H/Si(111) at a coverage of one H on each first-layer Si, reaction Si-H* + Zr(NMe2)4 → Si-Zr(NMe2)3* + HNMe2 (ligand exchange on a hydrogen-ended surface), 1.15 nm² cell by r2SCAN+rVV10 -> length of the new zirconium–silicon bond in the reaction product 2.84 Å